Al3NP2 (P3m1), -3% biaxial strain parallel to (0001)
functional: B3LYP
calculated smallest direct gap: 1.194 eV

ordered In0.2Ga0.8P (R3m), under 1 GPa
functional: GGA-PBE
electron effective mass: 0.09 electron masses

Na4CdTl3 (P-4m2), -3% biaxial strain parallel to (100)
functional: GGA-PBE
density of states within about 0.2 eV of the Fermi level: 0.274 states/eV per atom
energy relative to the unstrained cell: 7.253 meV/atom
mean in-plane stress, positive in tension: -1.516 GPa

MoCo2Al (P4/mmm)
functional: EAM (force field)
remark: doubtful: it relaxed to a cell whose proportions differ from the given one's by over 8%
lowest optical phonon at the zone centre (negative if imaginary): 169.0 cm⁻¹

Li2MnZrF8 (I-4)
functional: r²SCAN
largest spin moment on one atom: 4.650 μB

ordered In0.5Ga0.5Se0.25Te0.75 (Pmm2), +4.5% [001]/[100] shear strain
functional: r²SCAN
mean distance to the nearest neighbour: 2.835 Å
shortest distance from Ga to its first shell of neighbours: 2.747 Å
longest distance from Ga to its first shell of neighbours: 3.157 Å

Au2PbSb2 (Cmcm)
functional: GGA-PBE
density of states within about 0.2 eV of the Fermi level: 0.534 states/eV per atom

TaSiC2 (P3m1)
functional: GGA-PBEsol
density of states within about 0.4 eV of the Fermi level: 0.355 states/eV per atom